Simulation summary

## K2YTe2F in Cmmm
PBE results
electron band mass: 0.34 m_0

## Ba2SnTiO6 in Fm-3m
PBE results
electron band mass: 0.47 m_0

## ScYSi2O7 in C2, at the lattice parameters of ScInSi2O7
PBEsol results
electron band mass: 1.93 m_0

## Pb2SnTiO6 in Fm-3m, at 6 GPa
LDA results
electron band mass: 0.26 m_0